DFT results

Q: What does r2SCAN+rVV10 give for the (111) surface of Ba2SrAs4 (Fdd2)?
A: The surface energy is 0.6 J/m².

Task: estimate the r2SCAN+rVV10 result for Ba₃Ag₄ (R3̄, No. 148).
Answer: volume 32 Å³ per atom

Task: estimate the r2SCAN+rVV10 result for K₂Cd₃Te₄ (Pnma, No. 62).
Answer: bulk modulus 22 GPa

Task: estimate the HSE06 result for Sn(SO4)2 (P21/c).
Answer: energy of formation -1.4 eV per atom
In the lab, Sn(SO4)2 (phase not stated) shows a formation enthalpy of -393.4 kcal/mol (single crystal, 298 K).